r2SCAN+U run on NaCuO2 (sodium cuprate(III)) (Amm2) finished: net magnetization = 0.00 μ_B/atom